chalcopyrite CuGaSe2 [I-42d], Cd substituting for Cu, 1 in 10 / DFT-HSE06 (remark: doubtful: it includes the strain energy of another functional's geometry) / energy of substitution: 1.18 eV
monoclinic W2VSe6 [Cm] / vdW-DF-C09 (remark: doubtful: it includes the strain energy of another functional's geometry) / ΔH_f: -0.57 eV per atom